Computed values

Hg3Mn4S3Te4 (space group R3m), cell parameters taken from Hg3Zn4S3Te4 by r2SCAN → net magnetic moment μ 1.42 μB per atom
manganese aluminum boride MAB phase, uniaxial strain ∥ [001]: -2% by PBEsol → net magnetic moment μ 0.10 μB per atom
cobalt palladium germanide Co3Pd2Ge3 (space group P3m1) by r2SCAN+rVV10 → net magnetic moment μ 0.58 μB per atom
TiMnFePt intermetallic (space group Pmmm), uniaxial strain ∥ [001]: +2.4% by MVS (remark: doubtful) → net magnetic moment μ 1.22 μB per atom
thulium gold germanide TmAuGe (space group P63mc) by SCAN+rVV10 → net magnetic moment μ 0.58 μB per atom
MnGa2Se4 (space group I-4), spins up-up-down-down by PBEsol → net magnetic moment μ 0.00 μB per atom
CrOPSi (space group Pmc21), parallel magnetic moments by PBEsol → net magnetic moment μ 0.94 μB per atom
actinium chromium aluminum oxide Ac2CrAlO6 (space group P4/mmm) by AM05 (remark: not the ground state) → net magnetic moment μ 0.30 μB per atom
HfSe3TeV (space group P3m1), cell parameters taken from HfTaSe3Te by HSE06 → net magnetic moment μ 0.24 μB per atom
MnNi5Cu6 intermetallic (space group Immm), under 3 GPa by SOGGA11 → net magnetic moment μ 0.39 μB per atom
FeMnPt3Ni intermetallic (space group P4mm), under 2 GPa by r2SCAN (remark: not the ground state) → net magnetic moment μ 1.54 μB per atom
NiPt3 intermetallic (space group P4/nmm), cell parameters taken from IrPt3 by r2SCAN → net magnetic moment μ 0.44 μB per atom
Sc3CoPt2 intermetallic (space group P4/mmm), under 4 GPa by r2SCAN (remark: doubtful) → net magnetic moment μ 0.15 μB per atom
YUO4 (space group P4/mmm), +2.4% biaxial strain in the (001) plane, other dimensions held by r2SCAN → net magnetic moment μ 0.17 μB per atom
Ni3Cd (space group I4/mmm) by r2SCAN → net magnetic moment μ 0.37 μB per atom
CoCu4Ag4 (space group I4/mmm) by PBEsol (remark: not the ground state) → net magnetic moment μ 0.16 μB per atom
TiMn2Pt (space group P4/mmm), spins parallel by MS-PBEl → net magnetic moment μ 1.46 μB per atom
manganese cobalt germanide Mn3Co4Ge (space group Cmmm) by PBEsol (remark: doubtful: it relaxed to a cell whose proportions differ from the given one's by over 8%) → net magnetic moment μ 1.63 μB per atom
GeMnS3 (space group Cmcm) by LDA+U → net magnetic moment μ 0.82 μB per atom
Co6Fe3Al2In intermetallic (space group Immm), uniaxial strain ∥ [100]: -0.75% by PBEsol → net magnetic moment μ 1.25 μB per atom
lithium iron aluminum oxide Li2FeAlO4 (space group Pmn21) by PBEsol → net magnetic moment μ 0.62 μB per atom
iron indium antimonide Fe6InSb (space group P4/mmm) by SOGGA11 → net magnetic moment μ 1.82 μB per atom
C8H5NiS5 (space group P21) by rVV10 → net magnetic moment μ 0.05 μB per atom
F6MoSb (space group P-3) by LDA (remark: not the ground state; doubtful: the cells may be in different spin or electronic states, so their differences needn't come from the stated change) → net magnetic moment μ 0.29 μB per atom